transition-state theory on HSE06-D3(BJ)//r²SCAN+rVV10 with a ωB97M-V cluster correction predicts that the etch step (*Si)2(*SiF)SiF + HF(g) → (*Si)(*SiF)SiF2 + *SiH (HF breaking the Si-Si back bond; biaxially strained by -2%) on Si(100)-2×1 with the dangling bond of every dimer atom saturated by one F (1.14 nm² cell) (remark: r2SCAN+rVV10 missed its lab check on barriers) has a decadic logarithm of the barrier-crossing frequency per vacant site in s⁻¹ from the gas at 1 Torr and 25 °C of -19.9, a decadic logarithm of the barrier-crossing frequency per vacant site in s⁻¹ from the gas at 1 Torr and 250 °C of -10.2, a decadic logarithm of the barrier-crossing frequency per vacant site in s⁻¹ from the gas at 1 Torr and 600 °C of -4.9, a decadic logarithm of the barrier-crossing rate constant in s⁻¹ from the adsorbed state at 25 °C of -15.4, a decadic logarithm of the barrier-crossing rate constant in s⁻¹ from the adsorbed state at 250 °C of -3.5 and a decadic logarithm of the barrier-crossing rate constant in s⁻¹ from the adsorbed state at 600 °C of 2.8.